Simulation summary

(101) face of α-cristobalite (SiO2) bearing 4.9 silicon–hydrogen bonds per square nanometer, reaction aniline → NHPh* + H* (by N-H scission, opening one of the surface's Si-O bonds), 1.63 nm² cell, gas at 10 Pa | transition-state theory on rev-vdW-DF2//r²SCAN+rVV10 (remark: this method missed its lab check on sticking probabilities; with estimated vibrations) | base-10 logarithm of the unimolecular rate constant from the adsorbed state in s⁻¹ at 250 °C: -5.3